Computed values

Formula	Symmetry	System	lab value	Theory	Remark	Result
As2 Ni1 O6	#162	-	-	r2SCAN+U	-	bulk modulus B_0 175 GPa
Au3 Sb4 Tm3	#220	-	-	r2SCAN, quasi-harmonic to first order	-	r²SCAN orientation-averaged coefficient of linear thermal expansion at 300 K 13.7 ×10⁻⁶ K⁻¹; average linear thermal expansion coefficient from 300 to 1000 K calculated with r2SCAN 13.9 ×10⁻⁶ K⁻¹; average Grüneisen parameter at 300 K (r2SCAN) 2.15; α_V B_T (300 K, r²SCAN) 3.69 MPa/K
O7 Ti1 V2	#148	-	-	r2SCAN+U	-	clamped-ion dielectric permittivity ε(∞) 4.75; lowest zone-center optical phonon frequency 23 cm⁻¹; highest zone-centre vibrational frequency including the LO shift 1062 cm⁻¹; Reststrahlen band width (Re ε < 0) within 770–1250 cm⁻¹ 233 cm⁻¹
Ti4ZnB6	Cmmm	-	-	anisotropic Eliashberg theory in PBEsol	-	superconducting critical temperature T_c (anisotropic Migdal–Eliashberg) 0.0 K
Mo1 O6 W1	#2	-	-	r2SCAN+U	-	clamped-ion dielectric permittivity ε(∞) 5.26; lowest zone-center optical phonon frequency 57 cm⁻¹; highest zone-centre vibrational frequency including the LO shift 1052 cm⁻¹; ω_min of the polar optical modes 74 cm⁻¹; birefringence in the static limit 7.81
Mn1 Rh1 Te2 Zr2	#115	-	-	r2SCAN+rVV10	-	total magnetic moment per atom 0.00 Bohr magnetons per atom
Ag2 Cd1 S3 Se1 Si1	#8	-	-	DFT-HSE06	-	ΔE_f -0.54 eV/atom
As2 Br2 Zn1	#166	gap: G0W0, wavelength: 193, period: 100, width: 30, height: 150	-	r2SCAN with the gap of G₀W₀@r2SCAN, with independent particles	-	refractive index n of the film at 193 nm 2.48; film extinction coefficient at 193 nm 1.43
Sc2MgTiB4N2	R3m	-	-	DFT-r2SCAN	-	volume per atom 10.0 Å^3/atom
PbInSeI	Pmmn	-	-	r2SCAN+rVV10	-	total magnetic moment per atom 0.00 Bohr magnetons per atom
Li4 Te1	#166	-	-	r2SCAN+rVV10	-	ΔE_f -0.62 eV/atom
Ca1 Ir1 P1	#198	-	-	DFT-r2SCAN	-	volume per atom 19.7 Å^3/atom
Ag2 S4 Sn1 Zn1	#82	bands: hse06, direction: fastest, kelvin: 300, field: 100, length: 50	-	ensemble Monte Carlo (on r2SCAN's valleys corrected by HSE06)	-	average electron velocity over the first 50 nm at 100 kV/cm 2.61 10⁷ cm/s; longitudinal electron mobility (∥ E, Monte Carlo) 740 cm²/Vs
As1 Hg1 Na1 S4	#82	-	-	r2SCAN, static, by perturbation theory	-	maximum co-polarised NLO coefficient d in the static limit 55.80 pm/V; static Kurtz–Perry effective NLO coefficient d_KP 40.84 pm/V
ZnAl4	I4/m	-	-	revTPSS	-	volumetric mass density 3.65 g/cm³; total DOS at the Fermi energy 0.37 per eV per atom
Br1 Dy1 I3 Tl1	#7	-	-	r2SCAN+rVV10	-	ΔE_f -1.38 eV/atom
Al2BC	P3m1	-	-	DFT-r2SCAN	-	volumetric mass density 2.79 g/cm³; energy above the lowest-energy combination of other phases 301 meV atom⁻¹; cohesive energy per atom 5.15 eV/atom; total DOS at the Fermi energy 0.16 per eV per atom
Ag2 Cu1 Ta1 Te4	#111	temperature: 300	-	Boltzmann equation in r2SCAN	-	r2SCAN BTE lattice thermal conductivity at 300 K, averaged over x, y and z 2.67 W/mK; lowest directional κ_L at 300 K (r2SCAN, phonon BTE) 2.39 W/mK; ratio of κ_L in the most conductive direction to that in the least conductive at 300 K (Boltzmann transport, r²SCAN) 1.35; mean fractional phonon linewidth ⟨Γ/ω⟩ at T = 300 K from r²SCAN 2.5 %; wave-like tunneling fraction of the lattice thermal conductivity at 300 K from the Boltzmann transport equation with r2SCAN 1.49 %
As2 Se3	#166	-	As2 Se3 (phase not stated): smallest direct gap = 2.2 eV (single crystal, optical absorption and photoconduction)	DFT-HSE06	-	computed min. direct gap 0.86 eV
HgCdTe2	P3m1	-	-	DFT-HSE06	-	computed min. direct gap 0.56 eV
Cd1 Cs2 Ge1 Te4	#15	-	-	r2SCAN+rVV10	-	volumetric mass density 4.82 g/cm³; energy above the lowest-energy combination of other phases 13 meV atom⁻¹; cohesive energy per atom 2.86 eV/atom
GeSi3C4	I-42m	(116) surface	-	DFT-r2SCAN	may be polar	surface energy σ 3.36 J/m²
Pd4Cu2AgH3	I4mm	-	-	r2SCAN+rVV10	-	ΔE_f -0.10 eV/atom
CuSeS	P213	spin-orbit: if heavy	-	DFT-r2SCAN	-	phonon-limited resistivity at 300 K along the most conductive direction (r2SCAN, with any spin-orbit correction) 47.25 uOhm cm; r2SCAN electrical resistivity anisotropy ratio (max/min, including any SOC correction) 1.00; phonon-limited electrical resistivity at 77 K from the Ziman formula 8.37 uOhm cm; r2SCAN phonon-limited temperature coefficient of resistivity α at 300 K with any correction for spin-orbit coupling 0.358 % per K; Drude relaxation time at 300 K (r2SCAN, with any spin-orbit correction) 6.6 fs; ħω_p (r2SCAN, incl. any SOC correction) 3.96 eV